Calculated properties

formula; space group; system; functional; remark; surface formation energy [J/m2]
tetragonal ZnGa2GeAs4(121) slab; I-4; -; DFT-r2SCAN; -; 0.74
orthorhombic Li4TaSb11O32(101) slab; Fmmm; -; DFT-r2SCAN; -; 0.95
NaGaSe2; Pna21; (120) surface; r2SCAN+rVV10; -; 0.56
triclinic Ag15CuTa15NbO48(121) slab; P1; -; DFT-r2SCAN; -; 1.17
rhombohedral Cd2Sn5Te8(0001) slab; R-3m; -; DFT-r2SCAN; -; 0.07
orthorhombic CsSr2Au3(010) slab; Cmcm; -; DFT-r2SCAN; -; 0.06
orthorhombic FeAl3Si2(001) slab; Pbcn; non-spin-polarized; DFT-r2SCAN; -; 1.43
hexagonal B10O9N4(0001) slab; P-6; same orientation, cut at a different position; DFT-r2SCAN; -; 0.05
cubic Ba2IrTaO6(100) slab; Fm-3m; -; DFT-PBEsol; may be polar; 1.34
trigonal Ta3Fe4AlSb2(10-13) slab; P3m1; non-spin-polarized; DFT-r2SCAN; may be polar; 2.51
hexagonal Sc2CSe(0001) slab; P6_3/mmc; -; DFT-r2SCAN; -; 1.32
orthorhombic Hf2Cu2Ga3(150) slab; Cmcm; -; DFT-r2SCAN; -; 1.78
Na3Ti14N18; P-31m; (0001) surface; DFT-r2SCAN; -; 1.08
tetragonal MgCdSn2As4(110) slab; I-4; -; DFT-r2SCAN; -; 0.62
tetragonal Na2Th2Ir5Si5(001) slab; P4/nmm; -; r2SCAN+rVV10; -; 0.33
rhombohedral CsTiReN4(0001) slab; R-3m; -; r2SCAN+rVV10; -; 0.20
monoclinic Pb4TiO6(111) slab; Cc; -; DFT-r2SCAN; -; 0.24
monoclinic Sc3RuBr4(001) slab; P2_1/m; -; r2SCAN+rVV10; -; 0.13
tetragonal TiTa2O3(100) slab; P4/mmm; -; DFT-r2SCAN; -; 1.69
BaAl2O4; P6322; (21-30) surface; r2SCAN+rVV10; -; 1.64
triclinic Li2CaMg4Al2N6(1-10) slab; P-1; -; DFT-r2SCAN; -; 1.44
tetragonal BaIr2As2(001) slab; I4/mmm; same orientation, cut at a different position; r2SCAN+rVV10; -; 0.87
cubic Ta2Nb2WRe3(211) slab; Pn-3m; -; DFT-r2SCAN; -; 3.47
monoclinic VO2F·H2O(10-2) slab; P2_1; -; r2SCAN+rVV10; -; 0.37